Computed values

Crystal  Symmetry  Method  E_form [eV/atom]  experimental value
TaVSbTe6  #2  r²SCAN+rVV10  -0.32  -
SbSe3  #5  r²SCAN+rVV10  -0.11  -
BaGa4C5  #11  r²SCAN+rVV10  -0.20  -
Ni2BO4  Pnma  r²SCAN+U  -1.71  -
Mo4Ir5Ge  #51  r2SCAN  -0.27  -
Ga4Si  P2/c  r2SCAN  0.03  -
Y2ScNi3Si3  #187  r2SCAN  -0.83  -
InRuO4  #65  r2SCAN  -1.33  -
BaHfSnTe5  P1  r2SCAN  -0.92  -
Li2O2  #71  r2SCAN  -1.48  Li2O2 (P63/mmc): formation enthalpy = -151.2 kcal/mol (298 K)
GaSnSb  P63mc  r²SCAN+rVV10  -0.09  -
MgMn8V3W4O24  #146  r²SCAN+U  -2.21  -
MgV2TcO6  #146  r2SCAN  -2.41  -
C14 CeOs2  -  r2SCAN  -0.24  -
DyCrWO6  Pna21  r²SCAN+U  -2.85  -
AgNbO2(O2)  #32  r2SCAN  -1.59  -
HfNiAs2  P63/mmc  r²SCAN+rVV10  -0.74  -
Pb8Ti8O23  #6  r²SCAN+U  -2.48  -
CoSc2Se4  #227  r²SCAN+rVV10  -1.46  -
LaMg2AsS5  P-1  r²SCAN+rVV10  -1.43  -
Ba3Mo2O9  #167  r²SCAN+rVV10  -2.85  -
ZrRuP2  #60  r²SCAN+rVV10  -0.99  -
Mo3O4(OH)2  P21/c  r²SCAN+U  -1.75  -
Pt3Ga5  #194  r2SCAN  -0.45  -
NiPd6Sb  #129  r2SCAN  -0.20  -
AgFe4F14  #15  r²SCAN+U  -2.42  -
Rh4O3  #47  r2SCAN  -0.56  -
Al2CN  #166  r2SCAN  -0.56  -
Bi2NiSiS6  P21/c  r²SCAN+rVV10  -0.43  -
NiZn2Al  #11  r2SCAN  -0.32  -
BiIrS3  #62  r²SCAN+rVV10  -0.49  -
Sr2TeO5  #15  r2SCAN  -2.31  -